PBEsol run on WNb2S2Se4 (P3m1) (remark: doubtful: it includes the strain energy of another functional's geometry) finished: formation energy from the elements = -0.73 eV/atom
PBEsol run on LaCN2F (Cmcm) finished: formation energy from the elements = -1.76 eV/atom
LDA run on RhNi2Zn3 (P4/mmm) (remark: doubtful: it includes the strain energy of another functional's geometry) finished: formation energy from the elements = -0.32 eV/atom
RPA@r²SCAN run on CsGaPH (P3m1) finished: formation energy from the elements = -0.45 eV/atom